formula & system & method & remark & result \\
\hline
reaction Ti(CH3CH(CH2)CH3)F3* → Ti(CH3C(CH2)CH3)F3* + H* on Al-terminated γ-TiAl(110) & - & harmonic transition-state theory on rev-vdW-DF2 & this method missed its lab check on barriers; the barrier may be too low, as DFT didn't follow the whole path & log10 of the forward rate coefficient in s⁻¹ at 200 °C 8.7; log10 of the forward rate coefficient in s⁻¹ at 300 °C 9.5; log10 of the forward rate coefficient in s⁻¹ at 400 °C 10.1; 300 °C reverse rate constant per site at unit coverages, log10(k/s⁻¹) 9.8 \\
splitting of cyclo[CH(SiCl₃)CHCHCHCH]* into cyclopentadienyl* and SiCl₃* on CsCl-type RuSi(110) with mixed Ru/Si termination & - & harmonic transition-state theory on r²SCAN+rVV10//rev-vdW-DF2 & the same calculation in rev-vdW-DF2 missed its lab check on barriers & log10 of the forward rate coefficient in s⁻¹ at 200 °C -6.9; log10 of the forward rate coefficient in s⁻¹ at 300 °C -3.3; log10 of the forward rate coefficient in s⁻¹ at 400 °C -0.7; 300 °C reverse rate constant per site at unit coverages, log10(k/s⁻¹) -10.5; log₁₀ of the surface reaction probability per collision from the gas phase at 300 °C -9.3 \\
CH₂C(a) → CH₂(a) + C(a) on the ruthenium (0001) surface & - & harmonic transition-state theory on r²SCAN+rVV10//rev-vdW-DF2 & the same calculation in rev-vdW-DF2 missed its lab check on barriers & log10 of the forward rate coefficient in s⁻¹ at 200 °C -1.9; log10 of the forward rate coefficient in s⁻¹ at 300 °C 0.8; log10 of the forward rate coefficient in s⁻¹ at 400 °C 2.6; 300 °C reverse rate constant per site at unit coverages, log10(k/s⁻¹) 0.4 \\
the reaction Ir(CH2CHCCH2)* → Ir* + CH2CHCCH2* on Ir(111) & - & harmonic transition-state theory on r²SCAN+rVV10//rev-vdW-DF2 & the same calculation in rev-vdW-DF2 missed its lab check on barriers & log10 of the forward rate coefficient in s⁻¹ at 200 °C 7.1; log10 of the forward rate coefficient in s⁻¹ at 300 °C 8.0; log10 of the forward rate coefficient in s⁻¹ at 400 °C 8.7; 300 °C reverse rate constant per site at unit coverages, log10(k/s⁻¹) 7.6 \\
reaction MoCp(NH)* → Mo(NH)* + (Cp)* on Mo/N-terminated β-Mo2N(001) & - & harmonic transition-state theory on rev-vdW-DF2 & this method missed its lab check on barriers; the saddle has no imaginary mode on a rigid slab; close to its periodic image, so may depend on the cell's size; a much lower path may exist; DFT didn't follow the whole path & log10 of the forward rate coefficient in s⁻¹ at 200 °C -5.1; log10 of the forward rate coefficient in s⁻¹ at 300 °C -2.1; log10 of the forward rate coefficient in s⁻¹ at 400 °C 0.1 \\
surface reaction SiCH₃* → CH₃* + Si* on the Si-terminated NbSi₂(10-12) surface & - & harmonic transition-state theory on RPBE//rev-vdW-DF2 & the surface itself rearranges & log10 of the forward rate coefficient in s⁻¹ at 200 °C -6.5; log10 of the forward rate coefficient in s⁻¹ at 300 °C -3.2; log10 of the forward rate coefficient in s⁻¹ at 400 °C -0.9; 300 °C reverse rate constant per site at unit coverages, log10(k/s⁻¹) 0.5 \\
Al(CH₃)Cl* dissociation to Al(CH₃)* + Cl* at the (211) surface of rhodium & - & harmonic transition-state theory on r²SCAN+rVV10//rev-vdW-DF2 & the same calculation in rev-vdW-DF2 missed its lab check on barriers; the slab's lower magnetic state isn't used & log10 of the forward rate coefficient in s⁻¹ at 200 °C 10.9; log10 of the forward rate coefficient in s⁻¹ at 300 °C 11.2; log10 of the forward rate coefficient in s⁻¹ at 400 °C 11.4; 300 °C reverse rate constant per site at unit coverages, log10(k/s⁻¹) 5.9 \\
reaction cyclo[CH(SiH₂)CHCHCHCH]* → (Cp)* + SiH₂* on Si-terminated CoSi₂(111) & - & harmonic transition-state theory on RPBE//rev-vdW-DF2 & - & log10 of the forward rate coefficient in s⁻¹ at 200 °C 9.4; log10 of the forward rate coefficient in s⁻¹ at 300 °C 10.0; log10 of the forward rate coefficient in s⁻¹ at 400 °C 10.5; 300 °C reverse rate constant per site at unit coverages, log10(k/s⁻¹) 7.9 \\
the reaction SiH2Cl2* → SiHCl2* + H* on Si-terminated tetragonal WSi2(112) & - & harmonic transition-state theory on rev-vdW-DF2 & this method missed its lab check on barriers & log10 of the forward rate coefficient in s⁻¹ at 200 °C 10.0; log10 of the forward rate coefficient in s⁻¹ at 300 °C 10.3; log10 of the forward rate coefficient in s⁻¹ at 400 °C 10.5; 300 °C reverse rate constant per site at unit coverages, log10(k/s⁻¹) 0.0; log₁₀ of the surface reaction probability per collision from the gas phase at 300 °C -2.4 \\
H₂* → 2 H* on Si-terminated IrSi(011) (b < a < c setting) & - & harmonic transition-state theory on r²SCAN+rVV10//rev-vdW-DF2 & the same calculation in rev-vdW-DF2 missed its lab check on barriers; the saddle is mainly another motion than the bond's breaking & log10 of the forward rate coefficient in s⁻¹ at 200 °C 6.6; log10 of the forward rate coefficient in s⁻¹ at 300 °C 7.3; log10 of the forward rate coefficient in s⁻¹ at 400 °C 7.8; 300 °C reverse rate constant per site at unit coverages, log10(k/s⁻¹) 1.6; log₁₀ of the surface reaction probability per collision from the gas phase at 300 °C -4.3 \\
surface dissociation step CCHCHCHCC* + * → CCCHCHCC* + H* on Al/Ni-terminated NiAl(110) & - & harmonic transition-state theory on rev-vdW-DF2 & this method missed its lab check on barriers & log10 of the forward rate coefficient in s⁻¹ at 200 °C 3.9; log10 of the forward rate coefficient in s⁻¹ at 300 °C 5.5; log10 of the forward rate coefficient in s⁻¹ at 400 °C 6.7; 300 °C reverse rate constant per site at unit coverages, log10(k/s⁻¹) 5.3 \\
reaction Cu(hfac)(vtms)* → Cu(hfac)* + vtms* on Al-terminated θ-CuAl2(001) precovered with 15.9 Al per nm² & 1.83 nm² cell, hfac: hexafluoroacetylacetonate, vtms: vinyltrimethylsilane, SiC5H12 & harmonic transition-state theory on r²SCAN+rVV10//rev-vdW-DF2 & the same calculation in rev-vdW-DF2 missed its lab check on clean surfaces' barriers; the surface itself rearranges; a bond is so stretched that an adsorbate may be little more than its pieces; an adsorbed state may be short-lived; it may split as it lands; only an estimate, as no saddle converged; may be too fast, as any rise to the separated fragments isn't counted; further bonds break past the saddle & log10 of the forward rate coefficient in s⁻¹ at 200 °C 10.0; log10 of the forward rate coefficient in s⁻¹ at 300 °C 10.5; log10 of the forward rate coefficient in s⁻¹ at 400 °C 10.9 \\
reaction Al(CH3)2(Cp)* → Al(CH3)2* + (Cp)* on Al/Rh-terminated RhAl(110) & - & harmonic transition-state theory on rev-vdW-DF2 & this method missed its lab check on barriers; only an estimate, as no saddle converged & log10 of the forward rate coefficient in s⁻¹ at 200 °C 10.6; log10 of the forward rate coefficient in s⁻¹ at 300 °C 11.2; log10 of the forward rate coefficient in s⁻¹ at 400 °C 11.6; 300 °C reverse rate constant per site at unit coverages, log10(k/s⁻¹) 10.2; log₁₀ of the surface reaction probability per collision from the gas phase at 300 °C 0.0 \\
the reaction TaBr5* + H* → TaBr4* + HBr* on Si-terminated TaSi2(10-12) & - & harmonic transition-state theory on rev-vdW-DF2 & this method missed its lab check on barriers; the barrier may be far too high, as the path may not begin at the reactant's lowest pose & common logarithm of the rate constant of the forward reaction in s⁻¹ per site, at 200 °C and unit coverages 0.4; common logarithm of the rate constant of the forward reaction in s⁻¹ per site, at 300 °C and unit coverages 2.7; common logarithm of the rate constant of the forward reaction in s⁻¹ per site, at 400 °C and unit coverages 4.3; 300 °C reverse rate constant per site at unit coverages, log10(k/s⁻¹) 7.1 \\
splitting of CH₂NH* into co-products CH₂* and NH* on the (111) face of molybdenum & - & harmonic transition-state theory on rev-vdW-DF2 & this method missed its lab check on barriers & log10 of the forward rate coefficient in s⁻¹ at 200 °C 4.6; log10 of the forward rate coefficient in s⁻¹ at 300 °C 6.1; log10 of the forward rate coefficient in s⁻¹ at 400 °C 7.1; 300 °C reverse rate constant per site at unit coverages, log10(k/s⁻¹) 0.7; log₁₀ of the surface reaction probability per collision from the gas phase at 300 °C 0.0 \\
cleavage of hydrogen from surface-bound PH₂, with PH and H both staying adsorbed, on Mo₃Si(110) terminated by silicon & - & harmonic transition-state theory on RPBE//rev-vdW-DF2 & - & log10 of the forward rate coefficient in s⁻¹ at 200 °C 10.0; log10 of the forward rate coefficient in s⁻¹ at 300 °C 10.5; log10 of the forward rate coefficient in s⁻¹ at 400 °C 10.9; 300 °C reverse rate constant per site at unit coverages, log10(k/s⁻¹) 8.4 \\